[harmonic transition-state theory on RPBE//rev-vdW-DF2] reaction Ru(dmpd)2* → Ru(CH3C(CH)CHC(CH2)CH3)(dmpd)* + H* on Ru(0001) precovered with 7.5 O per nm², 1.59 nm² cell, dmpd: 2,4-dimethylpentadienyl (remark: any barrier to entering the layer is left out; may be too fast, as any rise to the separated fragments isn't counted): log10 of the reactive sticking coefficient at 300 °C, neglecting site blocking by the layer = -21.0
[LC-ωPBE] Ge dangling-bond centre with two Ge and one Si neighbours near the interface of SiO2 and relaxed Si0.25Ge0.75(001), 0.5 Å into the Si0.25Ge0.75 from interface 2, total charge 0, reaction: Ge• + HCl → Ge-Cl + H (remark: one path at one site in one model; not checked against measurements): energy of reaction (final minus initial state) = 1.12 eV
[HSE06] bixbyite In2O3 [Ia-3], Te on O's site, net spin 1 μB at charge +5 and 0 μB at charge +4 (remark: one charge is never the lowest (negative U); it has rearranged away from the named sites; an unsure charge correction): transition level (5+/4+) above Ev = 0.53 eV, transition level (5+/4+) below Ec = 2.07 eV
[r2SCAN] wurtzite-phase GaN in which arsenic occupies 4.17% of the anion positions, stress-free, Ga48N46As2 cell, uniform polarization reversal through the layered hexagonal structure (remark: not checked against measurements): ferroelectric switching barrier = 518.1 meV per formula unit, energy of the switched state referenced to the as-built state, dopants staying on the same sites = 0.0 meV per formula unit, half the switched polarization along c = 130.2 μC/cm²
[r2SCAN+rVV10] substrate-free Hf0.5Zr0.5O2 film 5 cation layers thick, cut parallel to the (111) plane of the non-polar Pbcn crystal, indexed on a 4.9 × 5.7 × 5.2 Å cell, Hf and Zr in alternate planes, with 2 H2O taken up on each face per 48 Å² cell (remark: this method missed its lab check; the bare film is only metastable; it may have no barrier to the lower form; only metastable): energy of adsorption on the initially bare film, per H2O (negative when energetically favoured) = -1.903 eV
[harmonic transition-state theory on r2SCAN+rVV10//rev-vdW-DF2] dissociation of adsorbed AlClI3 into AlI3* and Cl* on Al-terminated NiAl(100) (remark: the same calculation in rev-vdW-DF2 missed its lab check on barriers; an adsorbate has partly split): log10 of the forward rate coefficient in s⁻¹ at 200 °C = 10.0, log10 of the forward rate coefficient in s⁻¹ at 300 °C = 10.5, log10 of the forward rate coefficient in s⁻¹ at 400 °C = 10.8
[HSE06-D3//r2SCAN+rVV10] O3 adsorbed on diamond(111), with one H on each top C atom, coverage 1.14 per nm², intact (remark: not checked against measurements; the program warned about an electronic state; the gap nearly closes, so it's sensitive to the cell and method): adsorbate binding energy Eb (more negative = stronger binding) = -0.22 eV
[harmonic transition-state theory on optB88-vdW//rev-vdW-DF2] reaction Rh(acac)(cod)* → Rh(acac)* + cod* on Rh(111) precovered with 5.1 H per nm², 1.57 nm² cell, acac: acetylacetonate, cod: 1,5-cyclooctadiene (remark: the same calculation in rev-vdW-DF2 missed its lab check on clean surfaces' barriers; any barrier to entering the layer is left out; only an estimate, as no saddle converged; may be too fast, as any rise to the separated fragments isn't counted): log10 of the reactive sticking coefficient at 300 °C, neglecting site blocking by the layer = 0.0
[LDA] antipolar orthorhombic (Pbca) Hf0.5Zr0.5O2 with Se on 1.56% of the anion sites, stress-free, one quasi-random Hf16Zr16O63Se cell (remark: not checked against measurements): shortest edge length of the pseudo-cubic unit cell = 4.993 angstrom, median of the three pseudocubic lattice parameters = 5.028 angstrom, longest pseudocubic lattice parameter = 5.215 angstrom
[ωB97M-V//ωB97X-D3(BJ)] gas-phase protolysis Ni(EtCp)2 + N2H4 → Ni(NH2NH)(EtCp) + EtCpH, EtCpH: 1-ethylcyclopentadiene (remark: this method missed its lab check on transition metals' reaction enthalpies): ΔHr(T = 298 K) = 104.0 kJ mol⁻¹, reaction Gibbs free energy (T = 100 °C, p = 1 bar) = 101.4 kJ mol⁻¹, reaction Gibbs free energy (T = 200 °C, p = 1 bar) = 100.5 kJ mol⁻¹, reaction Gibbs free energy (T = 300 °C, p = 1 bar) = 99.5 kJ mol⁻¹, reaction Gibbs free energy (T = 400 °C, p = 1 bar) = 98.5 kJ mol⁻¹
[HSE06] wurtzite beryllium monoxide, complex of a Be vacancy and a substitutional Cd impurity at the Be site, in the lowest form on its migration path (remark: a rival form or path lies close; not checked against measurements): lowest principal value of the elastic dipole tensor for q = -2, EF = E_VBM (positive = expansive) = 18.1 eV, middle eigenvalue of the elastic dipole tensor, charge state -2, EF at the valence band maximum (positive for lattice expansion) = 32.5 eV, maximum principal elastic dipole, charge -2, EF − E_VBM = 0 (positive for expansion) = 35.2 eV
[r2SCAN+rVV10] a parallel bilayer of GaS sliding from AbbA BccB to AbbA CaaC stacking, under a vertical pressure of 1 GPa, sites lettered from the bottom, anions in capitals (remark: not checked against measurements): 2D elastic tensor component C12 of one layer = 22.9 N/m
[r2SCAN on HSE06 geometries] monoclinic zirconium(IV) oxide, complex of a substitutional Hf impurity at the Zr site and a substitutional Ge impurity at the Zr site, charge +1, spin 1/2, about C1 symmetry, nucleus: O with 3 Zr at 2.15 to 2.27 Å and 1 Hf at 2.26 Å, 2.52 Å from the atom with the most spin (remark: in a test radical the isotropic part was over 25% off the all-electron value): a_iso(¹⁷O) = -6.40 MHz, ¹⁷O anisotropic HFCC A_aniso (A∥ = A_iso + 2A_aniso) = -4.71 MHz
[TASK on r2SCAN geometries] BP (F-43m) with Te on 6.25% of the P sites (2.7×10²¹ cm⁻³), periodic array of neutral dopants, at the undoped r2SCAN lattice, no spin-orbit coupling (remark: not checked against measurements): EF − EC (undoped host with the same number of electrons in jellium) = 0.500 eV
[r2SCAN molecular dynamics] pristine Mo(110) after an uptake of 7.2 F atoms nm⁻², recoil ejection of MoF from the surface, kick along the outward normal to the group MoF as a whole with ligands that it shared with its neighbours, which has 10 Mo-Mo, 1 Mo-F and 2 F-Mo bonds to the surface and whose Mo lies 1.40 Å below the highest atom, 0.84 nm² cell at 0 K, one trajectory after a recoil of 9.206 eV: maximum slab-atom displacement d_max as the MoF clears the surface = 0.54 angstrom
[HSE06-D3(BJ)//r2SCAN+rVV10] clean Ge(001)-2×1, reaction InCH3(g) → InCH3* (adsorption of a growth species), 2.56 nm² cell (remark: not checked against measurements): adsorption energy Ead (more negative means stronger binding) = -2.06 eV
[HSE06] rutile titanium(IV) oxide, substitutional Au impurity at the Ti site, net spin 1 μB at charge -2 and 0 μB at charge -3, in a metastable form at charge -2 (remark: depends on the cell's size; the host also self-traps holes; a lower state was found; such values missed their lab check): emission FWHM at 0 K for hole capture in charge state -3 = 0.42 eV
[DD-PBE0 on HSE06 geometries] GaN (gallium mononitride), complex of a substitutional Sn impurity at the Ga site and a substitutional Fe impurity at the Ga site, charge 0, spin 2, about Cs symmetry, nucleus: Ga with 4 N at 1.90 to 1.97 Å, 3.2 Å from the atom with the most spin, mean of 2 alike (remark: the isotropic part lacks core polarization): gallium-69 contact hyperfine constant = 6.79 MHz, axial hyperfine coupling constant b of ⁶⁹Ga (with A∥ = a + 2b) = 0.57 MHz
[DD-r2SCAN] hexagonal La2O3 [P-3m1], N on O's site, net spin 1 μB at charge +4 and 2 μB at charge +3, in a metastable form at charge +4 (remark: may be a broken-symmetry spin state; one charge is never the lowest (negative U)): mass-weighted displacement ΔQ between charge states +4 and +3 = 3.61 amu^½ Å, maximum atomic displacement between charge states +4 and +3 = 0.11 angstrom
[RPBE on r2SCAN+rVV10 geometries] HfN/ZnO/HfN stack in short circuit ((0001)-oriented wurtzite film, Hf-terminated (111) electrodes), 8 cation planes thick, rock-salt HfN strained to fit the film, single domain (remark: the same calculation in r2SCAN+rVV10 missed its lab check; an interface reacted; sensitive to the k-mesh; a band edge is near the Fermi level in r2SCAN+rVV10, so carriers may spill into the film; includes any change in the interface's bonding): electron barrier with polarization pointing away from the electrode minus that with it pointing toward the electrode = 0.18 eV
[r2SCAN] ZnO (zinc monoxide), complex of a substitutional Na impurity at the Zn site and a substitutional In impurity at the Zn site, charge 0, atom: O with 2 Zn at 1.95 Å, 1 In at 2.02 Å and 1 Na at 2.21 Å, 2.0 Å from the defect: ground-state partial charge on oxygen from Bader analysis = -1.28 e, Bader charge difference Δq of O (defective minus pristine crystal) = -0.01 e
[TASK on r2SCAN geometries] rhombohedral InGaZnO4 (R3m) with Pb substituting for 25% of the In (3.1×10²¹ dopants per cm³), crystal with Ga and Zn in separate layers, periodic array of neutral dopants, at the undoped r2SCAN lattice, no spin-orbit coupling (remark: not checked against measurements; its carriers are neither clearly free nor bound): calculated mean energy of the in-gap dopant band (minority spin, VBM = 0) = 2.20 eV, calculated lower edge of the minority-spin impurity band in the gap relative to the VBM = 1.37 eV, calculated upper limit of the minority-spin band of impurity gap states above the valence-band maximum (VBM) = 2.49 eV, in-gap impurity band (IB) occupancy for minority spin = 19 %, Pb character of the minority-spin in-gap impurity band = 38 %, contribution of the atoms neighboring Pb to the minority-spin in-gap impurity band = 53 %
[r2SCAN ΔSCF on r2SCAN+rVV10 geometries] uncovered (0001) face of cobalt, C atom (bonded to 3 H, and to 2 Co of the surface) of intact adsorbed AlMe2Cl, coverage 1.19 per nm² (remark: its lab check passed, but had no case like this; partly dissociated, with a bond stretched by over 18%; at best metastable, as a reacted form is lower): C 1s core-level binding energy relative to EF (calibrated against one experimental peak) = 283.97 eV
[ωB97X-D3(BJ)] reaction of VOCl3 with Si2Cl6 to form VO(SiCl3)Cl2 and SiCl4 in the gas phase (remark: a species has a lower, rearranged form): r_V–Si (new bond in product 1) = 2.43 angstrom, BO_Mayer(V–Si) of the new bond in product 1 = 0.88, q_V (Hirshfeld, product 1) = 0.37 e